Within r²SCAN, interstitial Zn in wurtzite BeO (P63mc) (remark: the spin is unsure; a lower state may be missing) is found to have an unpaired-electron count n_unp at a net charge of 0 of 0.0, an unpaired-electron count n_unp at a net charge of -2 of 0.0, an unpaired-electron count n_unp at a net charge of -3 of 1, an unpaired-electron count n_unp at a net charge of -4 of 0.0 and an on-site magnetic moment of Zn in the -3 charge state, integrated over the PAW sphere of 0.06 μB.
A Zn interstitial defect (Zn_{i}) in hexagonal La2O3 was studied in r²SCAN (remark: the spin is unsure; a lower state may be missing), where its unpaired-electron count n_unp at a net charge of +2 equals 0.0, its unpaired-electron count n_unp at a net charge of 0 equals 0.0, its unpaired-electron count n_unp at a net charge of -3 equals 1, its unpaired-electron count n_unp at a net charge of -4 equals 0.0 and its on-site magnetic moment of Zn in the -3 charge state, integrated over the PAW sphere equals 0.11 μB.
A Si substitutional on O (SiO) in ZrO2 (zirconium oxide) (P4_2/nmc, No. 137) was studied in r²SCAN, where its unpaired-electron count n_unp at a net charge of +6 equals 0.0, its unpaired-electron count n_unp at a net charge of +4 equals 0.0, its unpaired-electron count n_unp at a net charge of -3 equals 1 and its unpaired-electron count n_unp at a net charge of -4 equals 0.0.
Within r2SCAN+rVV10, a Sn substitutional on Te (SnTe) in monoclinic As2Te3 (4i Wyckoff site, 3 As neighbours, mean distance 2.80 Å) is found to have an unpaired-electron count n_unp at a net charge of 0 of 0.0, an unpaired-electron count n_unp at a net charge of -1 of 1, an unpaired-electron count n_unp at a net charge of -2 of 0.0 and an on-site magnetic moment of Sn in the -1 charge state, integrated over the PAW sphere of 0.10 μB.
A N interstitial defect (N_{i}) in zinc blende InP was studied in r2SCAN+rVV10 (remark: the spin is unsure; a lower state may be missing), where its unpaired-electron count n_unp at a net charge of 0 equals 1 and its on-site magnetic moment of N in the 0 charge state, integrated over the PAW sphere equals 0.18 μB.
A Ba substitutional on Mg (BaMg) in Al2MgO4 spinel (Fd-3m, No. 227) was studied in r²SCAN, where its unpaired-electron count n_unp at a net charge of +1 equals 1 and its unpaired-electron count n_unp at a net charge of 0 equals 0.0.
Within r2SCAN+rVV10, a B substitutional on W (BW) in 2H-Se2W (remark: the spin is unsure) is found to have an unpaired-electron count n_unp at a net charge of -2 of 1 and an on-site magnetic moment of B in the -2 charge state, integrated over the PAW sphere of 0.00 μB.
Within r²SCAN, a Cr interstitial defect (Cr_{i}) in ordered Sc0.125Al0.875N (Cm, No. 8) (atomically ordered alloy) (remark: a lower state may be missing) is found to have an unpaired-electron count n_unp at a net charge of +4 of 2, an unpaired-electron count n_unp at a net charge of +3 of 3, an unpaired-electron count n_unp at a net charge of +2 of 2, an unpaired-electron count n_unp at a net charge of +1 of 1, an unpaired-electron count n_unp at a net charge of 0 of 0.0 and an unpaired-electron count n_unp at a net charge of -1 of 3.
A B substitutional on N (BN) in α-N4Si3 (at the 2a Wyckoff position with 3 Si nearest neighbours, average distance 1.73 Å) was studied in r²SCAN (remark: the spin is unsure), where its unpaired-electron count n_unp at a net charge of +2 equals 2, its unpaired-electron count n_unp at a net charge of +1 equals 1, its unpaired-electron count n_unp at a net charge of 0 equals 0.0, its unpaired-electron count n_unp at a net charge of -1 equals 1, its unpaired-electron count n_unp at a net charge of -2 equals 0.0 and its on-site magnetic moment of B in the +2 charge state, integrated over the PAW sphere equals 0.47 μB.
A Mg substitutional on In (MgIn) in c-In2O3 (24d site, 6-fold O coordination, mean distance 2.19 Å) was studied in r²SCAN, where its unpaired-electron count n_unp at a net charge of 0 equals 1 and its unpaired-electron count n_unp at a net charge of -1 equals 0.0.
Within r²SCAN, a C substitutional on O (CO) in cubic O3Y2 (Ia-3, No. 206) (remark: the spin is unsure) is found to have an unpaired-electron count n_unp at a net charge of +4 of 0.0, an unpaired-electron count n_unp at a net charge of +3 of 1, an unpaired-electron count n_unp at a net charge of +2 of 2, an unpaired-electron count n_unp at a net charge of 0 of 2, an unpaired-electron count n_unp at a net charge of -1 of 1 and an unpaired-electron count n_unp at a net charge of -2 of 0.0.
A Zr substitutional on Ta (ZrTa) in ferroelectric LiO3Ta was studied in r²SCAN, where its unpaired-electron count n_unp at a net charge of +3 equals 0.0, its unpaired-electron count n_unp at a net charge of 0 equals 1 and its unpaired-electron count n_unp at a net charge of -1 equals 0.0.
A Rh substitutional on Si (RhSi) in 4H-CSi (Wyckoff 2b site, 4-fold coordinated by C, mean neighbour distance 1.89 Å) was studied in r²SCAN (remark: the spin is unsure), where its unpaired-electron count n_unp at a net charge of +1 equals 0.0, its unpaired-electron count n_unp at a net charge of 0 equals 1, its unpaired-electron count n_unp at a net charge of -1 equals 2, its unpaired-electron count n_unp at a net charge of -2 equals 3, its on-site magnetic moment of Rh in the 0 charge state, integrated over the PAW sphere equals 0.41 μB and its on-site magnetic moment of Rh in the -1 charge state, integrated over the PAW sphere equals 0.84 μB.
Within r²SCAN, a Si interstitial defect (Si_{i}) in rutile (O2Ti) (remark: a lower state may be missing) is found to have an unpaired-electron count n_unp at a net charge of +4 of 0.0 and an unpaired-electron count n_unp at a net charge of +3 of 1.
Within r²SCAN, vanadium (V, which isn't a vacancy) on Ge's site in GeSi3 (P-4m2) (an ordered alloy) is found to have an unpaired-electron count n_unp at a net charge of 0 of 1, an unpaired-electron count n_unp at a net charge of -1 of 2, an on-site magnetic moment of V in the 0 charge state, integrated over the PAW sphere of 1.21 μB and an on-site magnetic moment of V in the -1 charge state, integrated over the PAW sphere of 1.84 μB.
Within r²SCAN, a Ni interstitial defect (Ni_{i}) in Pb2ZrTiO6 (lead zirconium titanium oxide) (R3m, No. 160) (remark: a lower state may be missing) is found to have an unpaired-electron count n_unp at a net charge of +4 of 0.0, an unpaired-electron count n_unp at a net charge of +3 of 1, an unpaired-electron count n_unp at a net charge of +2 of 0.0, an unpaired-electron count n_unp at a net charge of +1 of 1, an unpaired-electron count n_unp at a net charge of 0 of 0.0 and an on-site magnetic moment of Ni in the +3 charge state, integrated over the PAW sphere of 0.59 μB.
A Ba substitutional on Si (BaSi) in zinc blende Ge0.5Si0.5 was studied in r²SCAN, where its unpaired-electron count n_unp at a net charge of 0 equals 0.0, its unpaired-electron count n_unp at a net charge of -1 equals 1, its unpaired-electron count n_unp at a net charge of -2 equals 0.0 and its on-site magnetic moment of Ba in the -1 charge state, integrated over the PAW sphere equals 0.01 μB.
Within r²SCAN, Re on Ga's site in wurtzite GaN (P63mc) (remark: the spin is unsure) is found to have an unpaired-electron count n_unp at a net charge of +4 of 0.0, an unpaired-electron count n_unp at a net charge of +3 of 1, an unpaired-electron count n_unp at a net charge of +2 of 2, an unpaired-electron count n_unp at a net charge of +1 of 1, an unpaired-electron count n_unp at a net charge of 0 of 0.0 and an on-site magnetic moment of Re in the +3 charge state, integrated over the PAW sphere of 0.73 μB.
A Hf substitutional on B (HfB) in zinc blende BP was studied in r²SCAN, where its unpaired-electron count n_unp at a net charge of +1 equals 0.0, its unpaired-electron count n_unp at a net charge of 0 equals 1 and its on-site magnetic moment of Hf in the 0 charge state, integrated over the PAW sphere equals 0.14 μB.
Within r²SCAN, a Ru interstitial defect (Ru_{i}) in m-HfO2 (remark: the spin is unsure; a lower state may be missing) is found to have an unpaired-electron count n_unp at a net charge of +5 of 1, an unpaired-electron count n_unp at a net charge of +4 of 2, an unpaired-electron count n_unp at a net charge of +3 of 1, an unpaired-electron count n_unp at a net charge of +2 of 0.0, an unpaired-electron count n_unp at a net charge of +1 of 1 and an unpaired-electron count n_unp at a net charge of 0 of 0.0.
Within r2SCAN+rVV10, a Ru interstitial defect (Ru_{i}) in 2H-MoS2 (P6_3/mmc, No. 194) (remark: the spin is unsure; a lower state may be missing) is found to have an unpaired-electron count n_unp at a net charge of +2 of 0.0, an unpaired-electron count n_unp at a net charge of -1 of 1, an unpaired-electron count n_unp at a net charge of -2 of 0.0 and an on-site magnetic moment of Ru in the -1 charge state, integrated over the PAW sphere of 0.36 μB.
An As interstitial defect (As_{i}) in zinc blende SeZn (F-43m, No. 216) was studied in r²SCAN (remark: the spin is unsure; a lower state may be missing; the guest may have taken a host atom's site), where its unpaired-electron count n_unp at a net charge of +3 equals 0.0.
Interstitial Cr in Ta3N5 (Cmcm) was studied in r²SCAN (remark: a lower state may be missing), where its unpaired-electron count n_unp at a net charge of +6 equals 0.0, its unpaired-electron count n_unp at a net charge of +4 equals 2, its unpaired-electron count n_unp at a net charge of +3 equals 3, its unpaired-electron count n_unp at a net charge of +2 equals 4, its unpaired-electron count n_unp at a net charge of +1 equals 3 and its on-site magnetic moment of Cr in the +4 charge state, integrated over the PAW sphere equals 2.03 μB.
Within r²SCAN, a Zr substitutional on Ga (ZrGa) in zinc blende GaP (remark: the spin is unsure) is found to have an unpaired-electron count n_unp at a net charge of +1 of 0.0, an unpaired-electron count n_unp at a net charge of 0 of 1, an unpaired-electron count n_unp at a net charge of -1 of 2, an on-site magnetic moment of Zr in the 0 charge state, integrated over the PAW sphere of 0.52 μB and an on-site magnetic moment of Zr in the -1 charge state, integrated over the PAW sphere of 0.84 μB.